{"formula": "monoclinic ZrO2", "sg": "P21/c", "case": "C on O's site next to interstitial H, charge +1, on the O site with 3 Zr at 2.05 to 2.16 Å", "xc": "r2SCAN meta-GGA", "net atomic charge from Bader analysis for one Zr atom 2.8 Å from the center of the defect [e]": 2.63, "net atomic charge from Bader analysis for one O atom 2.9 Å from the center of the defect [e]": -1.31, "net atomic charge from Bader analysis for one Zr atom 3.0 Å from the center of the defect [e]": 2.66, "net atomic charge from Bader analysis for one O atom 3.0 Å from the center of the defect [e]": -1.36, "net atomic charge from Bader analysis for one O atom 3.1 Å from the center of the defect [e]": -1.34, "net atomic charge from Bader analysis for one Zr atom 3.2 Å from the center of the defect [e]": 2.66}
{"formula": "SiO2 (amorphous, dried, strained exposed Si, 1.4 free OH/nm²)", "case": "tricarbonyl(trimethylenemethane)ruthenium adsorbed, 1.45 nm² surface unit cell", "xc": "transition-state theory on optB88-vdW//r²SCAN+rVV10", "remark": "not checked against measurements; one patch of a glass that a learned potential made; the slab has a lower form", "Arrhenius parameter Ea of molecular desorption at 250 °C [eV]": 0.77, "log10 of the molecular desorption rate constant in s⁻¹ at 150 °C": 8.4, "log10 of the molecular desorption rate constant in s⁻¹ at 250 °C": 10.2, "log10 of the molecular desorption rate constant in s⁻¹ at 350 °C": 11.4, "log10 of the molecular desorption rate constant in s⁻¹ at 450 °C": 12.2}
{"formula": "4H-SiC", "case": "gallium–carbon defect pair (Ga_Si–C_i), 4H polytype, charge -1, Cs symmetry, local vibrational mode: the 2nd highest of 2, in a phonon gap", "xc": "RPBE at r²SCAN's lattice", "remark": "its lab check passed, but had no case like this", "harm. freq. [cm^-1]": 643}
{"formula": "amorphous HfO2 on an amorphous In2O3 substrate", "case": "model's 12 Hf atoms bonded to six O in the amorphous HfO2 in a stack", "xc": "PBEsol on HSE06 geometries", "remark": "atoms' shifts narrowly missed their lab check; one small model of the interface; the frozen core made Hf's shifts 21% too large in test molecules", "mean initial-state Hf 4f core-level shift (CLS), referenced to the average BE inside the a-HfO2 [eV]": -0.16, "lower end of the range of initial-state Hf 4f binding energy shifts from the average line inside the amorphous HfO2 [eV]": -0.62, "maximum initial-state Hf 4f core-level shift relative to the mean line inside the amorphous HfO2 [eV]": 0.14}